compound & space group & method & volume [Å³/atom] \\
\hline
Al1 Nb6 V1 & Cmmm & r²SCAN & 17.2 \\